First-principles data

At the HSE06 hybrid DFT level, Ni4TiGeO8 (R3m) shows a Young's modulus in HSE06 of 160 GPa, a shear modulus of 59.1 GPa, a bulk modulus of 179 GPa and a shear modulus of the softest plane and direction of 46.8 GPa. According to HSE06 hybrid DFT, barium indium oxide (Ba3In2O6) (I4/mmm) has a Young's modulus in HSE06 of 107 GPa, a shear modulus in HSE06 of 40 GPa and a bulk modulus of 99.8 GPa. According to HSE06 hybrid DFT, Hf3GeO8 (I-42m) has a Young's modulus in HSE06 of 140 GPa, a shear modulus in HSE06 of 50 GPa, a bulk modulus in HSE06 of 228 GPa and an acoustic impedance of 52.77 MRayl. At the HSE06 hybrid DFT level, vanadium oxide (V6O13) (P-1) shows a Young's modulus in HSE06 of 190 GPa, a shear modulus in HSE06 of 73 GPa and a bulk modulus of 162.4 GPa. According to HSE06 hybrid DFT, monoclinic LiYO2 (P21/c) has a Young's modulus in HSE06 of 136 GPa, a shear modulus of 52.4 GPa and a bulk modulus of 114 GPa. At the HSE06 hybrid DFT level, Bi2MnScO6 (C2/c) shows a Young's modulus in HSE06 of 147 GPa, a shear modulus of 60 GPa, a bulk modulus of 86 GPa, a shear modulus of the softest plane and direction of 47.7 GPa and a least Poisson's ratio over all directions of 0.052. At the HSE06 hybrid DFT level, CuV2O6 (P-1) shows a Young's modulus in HSE06 of 76 GPa, a shear modulus of 31.4 GPa and a shear modulus of the softest plane and direction of 12.2 GPa. According to HSE06 hybrid DFT, In2Sn3S7 (P21/m) has a Young's modulus in HSE06 of 56 GPa, a shear modulus of 23 GPa, a bulk modulus in HSE06 of 35 GPa and a polycrystalline Poisson's ratio of 0.230. Measurements on SrLa2Al2O7 (I4/mmm) find a shear modulus of 100 GPa and a bulk modulus of 137 GPa. According to HSE06 hybrid DFT, Ruddlesden-Popper SrLa2Al2O7 (I4/mmm) has a Young's modulus in HSE06 of 250 GPa, a shear modulus in HSE06 of 99 GPa and a bulk modulus of 177.2 GPa.